Within DFT (LDA), O_N in TiHfCN (R3m) (doped with 25% oxygen) is found to have a density of states within about 0.4 eV of the Fermi level of 0.320 states/eV per atom.

Within DFT-PBEsol, Sn_Ge⁰ (next to 4 Si) in ordered Sn0.125Ge0.625Si0.25 (P3m1) (periodic cell with 32 atoms) is found to have a density of states within about 0.4 eV of the Fermi level of 0.101 states/eV per atom.

Within vdW-DF-cx, V substituting for Mo (site 1 of 2) in TaMoN2 (P-3m1) (1 in 8) is found to have a density of states within about 0.4 eV of the Fermi level of 0.421 states/eV per atom.

Within DFT-PBE, La2RuMnSi2 (P-4m2) is found to have a density of states within about 0.4 eV of the Fermi level of 0.768 states/eV per atom, a spin polarisation near the Fermi level of -37.97 % and a largest spin moment on one atom of 2.405 μB.

KWN2F (Pmmm) was studied in vdW-DF-cx, where its density of states within about 0.4 eV of the Fermi level equals 0.299 states/eV per atom.

V_Ti⁰ in ordered Hf0.5Ti0.5N (P4/mmm) (32-atom supercell at +2% (001) epitaxial strain) was studied in DFT-PBEsol, where its density of states within about 0.4 eV of the Fermi level equals 0.392 states/eV per atom.

Al substituting for Ga (site 1 of 3) in Lu2CoGa8 (P4/mmm) (6.25% Al) was studied in DFT-PBE, where its density of states within about 0.4 eV of the Fermi level equals 0.349 states/eV per atom.

perovskite-type LaRh3B was studied in r²SCAN+SOC (remark: doubtful), where its density of states within about 0.4 eV of the Fermi level equals 0.525 states/eV per atom.

Within revPBE, V_Al⁰ (site 4 of 4) in Ti2NbAl9 (P-1) (periodic cell with 24 atoms) is found to have a density of states within about 0.4 eV of the Fermi level of 0.521 states/eV per atom.

Within optB88-vdW, Cu_i⁰ in orthorhombic palladium diselenide (periodic cell with 24 atoms) is found to have a density of states within about 0.4 eV of the Fermi level of 0.567 states/eV per atom.

Within DFT-PBE, V_Ca⁰ in CaLaSn (P63/mmc) (periodic cell with 36 atoms) is found to have a density of states within about 0.4 eV of the Fermi level of 0.695 states/eV per atom.

Within SCAN, Mo substituting for V in VCoSb (F-43m) (1 in 8) is found to have a density of states within about 0.4 eV of the Fermi level of 0.826 states/eV per atom, a spin polarisation near the Fermi level of 90.13 %, a net spin moment of the cell of 9.037 μB and a largest spin moment on one atom of 1.737 μB.

Zr6CN5 (C2/m) was studied in DFT-r2SCAN, where its density of states within about 0.4 eV of the Fermi level equals 0.287 states/eV per atom.

A neutral Co vacancy in Ta4Co2N (Fd-3m) (28-atom cell) was studied in DFT-r2SCAN, where its density of states within about 0.4 eV of the Fermi level equals 0.659 states/eV per atom, its spin polarisation near the Fermi level equals -14.27 %, its net spin moment of the cell equals 10.03 μB and its largest spin moment on one atom equals 1.590 μB.

Within MS2, V_Ta⁰ in TaWMo2N4 (P2/m) (periodic cell with 32 atoms) is found to have a density of states within about 0.4 eV of the Fermi level of 0.424 states/eV per atom.

Within PBE+D3(BJ), P (phosphorus) (Cmce) is found to have a density of states within about 0.4 eV of the Fermi level of 0.076 states/eV per atom.

Fe substituting for Ir in SmScIr4 (F-43m) (25% Fe) was studied in DFT-PBEsol (remark: doubtful: the average over energy may be far from the value at the Fermi level itself, and can even change the other way), where its density of states within about 0.4 eV of the Fermi level equals 1.758 states/eV per atom and its spin polarisation near the Fermi level equals 52.02 %.

GeSi2C2Sn (P3m1) was studied in DFT (LDA), where its density of states within about 0.4 eV of the Fermi level equals 0.125 states/eV per atom.

BaAg2As2 (I4/mmm) was studied in r²SCAN+SOC, where its density of states within about 0.4 eV of the Fermi level equals 0.301 states/eV per atom.

Within PBE+D3(BJ), V_S⁰ in TaPtS2Se2 (P-3m1) (periodic cell with 24 atoms) is found to have a density of states within about 0.4 eV of the Fermi level of 0.405 states/eV per atom.

Within DFT (LDA), a sheet of Nb2CS2 (remark: doubtful) is found to have a density of states within about 0.4 eV of the Fermi level of 0.268 states/eV per atom.

In2SeS (P4/mmm) was studied in SCAN, where its density of states within about 0.4 eV of the Fermi level equals 0.423 states/eV per atom.

Within DFT-PBE, V_Ti⁰ in TiNbCo4 (F-43m) (periodic cell with 24 atoms) is found to have a density of states within about 0.4 eV of the Fermi level of 1.422 states/eV per atom, a spin polarisation near the Fermi level of -0.92 %, a net spin moment of the cell of 0.334 μB and a largest spin moment on one atom of 0.051 μB.

Si6Ge3CSn2 (Cm) was studied in rSCAN (remark: doubtful), where its density of states within about 0.4 eV of the Fermi level equals 0.092 states/eV per atom.

PtInSn (Pmmn) was studied in DFT-PBEsol, where its density of states within about 0.4 eV of the Fermi level equals 0.335 states/eV per atom, its shear modulus (Hill average) equals 34.41 GPa and its Young's modulus (Hill average) equals 93.23 GPa.

Nb2S3Te (Pmn21) was studied in DFT-r2SCAN, where its density of states within about 0.4 eV of the Fermi level equals 0.620 states/eV per atom.

Within DFT (LDA), Al_Si in Co2FeSi (Fm-3m) (substitution level 1/8) (remark: doubtful) is found to have a density of states within about 0.4 eV of the Fermi level of 0.860 states/eV per atom and a spin polarisation near the Fermi level of -47.36 %.

Within DFT (LDA), rock-salt hafnium nitride (Fm-3m) is found to have a density of states within about 0.4 eV of the Fermi level of 0.289 states/eV per atom.

A neutral Mg vacancy in MgPt2In3 (R3m) (24-atom cell) was studied in DFT-r2SCAN, where its density of states within about 0.4 eV of the Fermi level equals 0.396 states/eV per atom.

Within LAK, Pd_Si⁰ in Pd2Si (palladium silicide) (Pnma) (periodic cell with 24 atoms) is found to have a density of states within about 0.4 eV of the Fermi level of 0.277 states/eV per atom.

Within DFT-r2SCAN, Sc_Zr (site 6 of 6) in ordered Zr3Co2Ge0.5Si2.5 (Cm) (doped with 16.7% scandium) is found to have a density of states within about 0.4 eV of the Fermi level of 0.654 states/eV per atom.

Within DFT-PBE, Ir2Al9 (P21/c) is found to have a density of states within about 0.4 eV of the Fermi level of 0.228 states/eV per atom.